When a self-trapped electron in IrSbP [P21/c] is calculated with r2SCAN meta-GGA (remark: no self-trapped carrier was found), the trapping energy is 0.00 eV.
When Sr vacancy diffusion in apatite-type Sr5(PO4)3F (ion charge: 2, path: the easiest) is calculated with HSE06 on a learned potential's paths, the migration barrier is 1.70 eV.
When Nb(S2)(P2S6) [Cmce] is calculated with r²SCAN+rVV10, the layer thickness between outermost nuclei is 4.09 Å, the layer spacing in the crystal is 4.79 Å and the shortest contact between layers is 3.55 Å.
We ran r2SCAN meta-GGA on the (111) surface of SrRh2 [Fd-3m] (ending in half a plane of Rh over Sr) and found that its outer atoms move out from slab middle (Rh) is -0.35 Å.
When the (001) surface of Ca3Mn2O6 [I4/mmm] (ending in Mn over 2 O, from the bulk band edges) is calculated with HSE06 hybrid DFT, the electron affinity is 1.81 eV.
We ran r2SCAN meta-GGA on the (100) surface plane of cristobalite-like BPO4 (top layer a half layer of O, then O) and found that its filled surface states above valence top is 1.53 eV and its tensile surface stress averaged over directions is 0.1 N/m.
When Y4C2Te [R-3m] is calculated with r²SCAN+rVV10, the magnetic moment is 0.04 μB/atom.
When the (110) surface plane of half-Heusler ZrPtSn (top layer ZrPtSn, then ZrPtSn, from the bulk band edges) is calculated with r2SCAN meta-GGA, the ionization potential is 4.58 eV.
When Cl on F's site in hexagonal RbMgF3 [P63/mmc] (site 6h at 0.52 0.04 0.25, in the growth that favours it most) is calculated with r²SCAN with HSE06 band edges, the formation energy with Fermi level in mid gap is 1.49 eV.
We ran r²SCAN+rVV10 with HSE06 band edges on Li_Mg in ordered Mg0.5Hg0.25Zn0.25Se [I-42m] and found that its transition level above valence band (0/-1) is 0.45 eV and its transition level below conduction band (0/-1) is 1.69 eV.
We ran r2SCAN meta-GGA on the (112) surface plane of Ta2AuAl [I4/mmm] (top layer Ta2AuAl, then Ta2AuAl) and found that its tensile surface stress averaged over directions is 3.5 N/m.
When neutral V_Cu in ZrCu12 [I4/mmm] (8f position, fractional coordinates 0.25, 0.25, 0.25, copper-rich environment) is calculated with r2SCAN meta-GGA, the unrelaxed formation energy is 1.11 eV and the change of net moment is 0.0 μB.
We ran r²SCAN+rVV10 with HSE06 band edges on V_Cd in CdZn2Te3 [Cc] (under the most favorable growth conditions for the defect) (remark: further charges may be stable) and found that its formation energy with Fermi level in mid gap is 0.61 eV.
We ran r2SCAN meta-GGA on the (111) surface plane of Mn2VGe [Fm-3m] (top layer a half layer of Mn, then Ge and, on the other side, top layer a half layer of Mn, then V) and found that its mean surface energy is 1.75 J/m² and its mean tensile surface stress averaged over directions is 1.3 N/m.
When the Zr_Si–C_O complex in low quartz (SiO2) is calculated with r2SCAN meta-GGA, the binding energy (positive if they attract) (C_O(0) + Zr_Si(0) → C_O–Zr_Si(0)) is -0.52 eV.
We ran r²SCAN+rVV10 on C24H16Cu4N30 [P-1] and found that its exfoliation energy is 15.6 meV/Å², its exfoliation energy is 19 meV/atom, its layer ionisation energy is 4.50 eV and its layer electron affinity is 3.89 eV.